Computed values

Zr-doped ZnO (P63mc, 6.25% of Zn sites substituted, 2.6×10²¹ cm⁻³), periodic array of neutral dopants, at the undoped r2SCAN lattice, no spin-orbit coupling / TASK on r²SCAN geometries (remark: the same calculation in HSE06 missed its lab check) / calculated change in the band gap (undoped host with as many electrons in jellium): -0.279 eV / rise of the absorption edge (undoped host with as many electrons in jellium): 2.518 eV / optical effective mass (undoped host with as many electrons in jellium): 0.665 m_e / unscreened plasma energy (undoped host with as many electrons in jellium): 3.31 eV
InGaZnO4 [P2/m], defect pair of a Hf-on-In substitution and interstitial O, with its cations ordered, in its lowest form at each charge / DFT-HSE06 (remark: its two charges lie on unlike sites or axes; not checked against measurements) / transition level above valence band (+1/-1): 2.51 eV / pressure coefficient of the transition level's height above the valence band (+1/-1): -23 meV/GPa / pressure coefficient of the transition level's depth below the conduction band (+1/-1): 46 meV/GPa
hydroxylated wurtzite ZnO(0001), with 5.6 bridging OH per nm², band of the symmetric Mo-O stretch of O bonded to Mo and Zn (mixed with the skeletal bend at Zn bonded to four O; one mode per cell) at the reacting site after the step O-H* + MoO2Cl2 → O-MoO2Cl* + HCl, 1.1 nm² cell / rev-vdW-DF2 (remark: the slab has an unscreened polarization field; the product may have lower forms) / mean length of the stretching bonds: 1.794 Å
rock-salt SnSb [Fm-3m], r2SCAN structure / PBEsol + Boltzmann transport with a constant mean free path (remark: the same calculation in r2SCAN missed its lab check; without dispersion, so weakly bound layers or chains may lie too far apart) / ordinary weak-field Hall coefficient at 295 K (negative if electron-like): -0.254 ×10⁻¹⁰ m³/C
dissociation of gaseous MoOF3⁺ into MoOF2 and F⁺ / ωB97M-V//ωB97X-D3(BJ) (remark: not checked against measurements) / dissociation energy at 0 K: 12.80 eV
amorphous HfO2 on amorphous InGaZnO4, added Al atom (bonded to 4 O at 1.74 to 1.82 Å; 6.4 Å into the amorphous InGaZnO4 from the interface) at Al on Ga's site with added H (charge +1; 6.1 Å into the amorphous InGaZnO4 from the interface) in a stack / DFT-HSE06 (remark: one small model of the interface) / intrinsic-atomic-orbital (IAO) charge of Al (ground state): 1.26 e
amorphous silicon oxycarbide with 9% C and no H (modelled as Si42C10O64), reaction Si-O + HF → Si-F + H-O of one molecule with one Si-O bond, at one 1.67 Å bond picked for a low transition state, with the attacked Si bonded to 4 O, and the leaving O to 2 Si at an angle of 133° to the bond / r²SCAN on r²SCAN+rVV10 geometries (remark: not checked against measurements; the glass is a bond-switching model) / energy of the molecule beside the bond before it reacts (relative to the free gas and the empty glass): -0.43 eV
gas-phase dissociation WEtF5⁺ → WF5 + C2H5⁺ / ωB97M-V//ωB97X-D3(BJ) (remark: not checked against measurements) / dissociation energy at 0 K: 0.15 eV
amorphous In-Ga-Zn oxide (In:Ga:Zn = 3:1:1), O atom (bonded to 2 In and 2 Ga; 2.50 Å from the defect) at an O vacancy holding one H (charge -1; as H on metal; the missing O was bonded to 3 In and 1 Ga; nearest metals Ga at 1.4 Å, In at 2.0 Å, In at 2.5 Å, In at 3.6 Å and Ga at 3.9 Å) / DFT-r2SCAN (remark: such values missed their lab check; a learned potential made the glass; metals trap two of the electrons, and in HSE06 such forms are almost never as stable as charge +1) / quadrupole coupling C_Q of ¹⁷O: 2.31 MHz / field-gradient asymmetry η: 0.47
diamond cubic Si [Fd-3m], defect pair of Ag on a lattice site and a H interstitial, net spin 1 μB at charge +1 and 2 μB at charge 0 / HISS (remark: the spin is unsure; this method missed its lab check) / transition level above valence band (+1/0): 0.28 eV / transition level below conduction band (+1/0): 1.14 eV
gas-phase reaction Sn(vinyl)4 → Sn(vinyl)3 + vinyl / a collision-limit estimate on ωB97M(2)//PBE0-D3(BJ) (remark: not checked against measurements) / log10 of an upper bound on the high-pressure rate constant in s⁻¹ (200 °C): -16.9 / log10 of an upper bound on the high-pressure rate constant in s⁻¹ (300 °C): -10.6 / log10 of an upper bound on the high-pressure rate constant in s⁻¹ (400 °C): -6.2
gas-phase reaction ZnMe(CF3) → Zn(CF3) + Me / a collision-limit estimate on r²SCAN-D4//PBE0-D3(BJ) (remark: not checked against measurements) / log10 of an upper bound on the high-pressure rate constant in s⁻¹ (200 °C): -13.9 / log10 of an upper bound on the high-pressure rate constant in s⁻¹ (300 °C): -8.3 / log10 of an upper bound on the high-pressure rate constant in s⁻¹ (400 °C): -4.4
amorphous Ta2O5 with 4.7 OH/nm², tricarbonyl(1,3-cyclohexadiene)ruthenium adsorbed, 1.27 nm² cell / HSE06-D3(BJ)//r²SCAN+rVV10 (remark: not checked against measurements; one patch of a glass that a learned potential made; the slab has a lower form) / molecular adsorption energy (negative if bound): -1.29 eV
gaseous MgI2, name: magnesium diiodide / ωB97X-D3(BJ) / zero-point energy: 0.050 eV
In-Zn-O in the amorphous phase (In:Zn at. ratio 1:2), O atom (neighbours Zn at 1.91 Å (which has 4 O), Zn at 2.00 Å (4 O), In at 2.15 Å (5 O), In at 2.27 Å (4 O); 2.49 Å from the defect) at an O vacancy holding one H (charge 0; as H on metal; the missing O was bonded to 1 In and 3 Zn; nearest metals In at 1.9 Å, Zn at 1.9 Å, In at 2.4 Å, In at 2.6 Å and Zn at 3.2 Å) / HSE06 on r²SCAN geometries (remark: not checked against measurements; a learned potential made the glass; it may ionize in a larger cell; this form is never the stable one in HSE06) / isotropic ¹⁷O hyperfine coupling: -70.6 MHz / principal ¹⁷O hyperfine value (smallest in size): -56.1 MHz / principal ¹⁷O hyperfine value (middle in size): -56.3 MHz / principal ¹⁷O hyperfine value (largest in size): -99.3 MHz
tricarbonyl(1,3-cyclohexadiene)ruthenium adsorbed on bare θ-TaN(0001), ending in Ta, coverage 1.12 per nm², intact / vdW-DF2 (remark: the same calculation in r2SCAN+rVV10 missed its lab check; the surface is metastable, as it has a lower form) / adsorption energy (negative if bound): -4.88 eV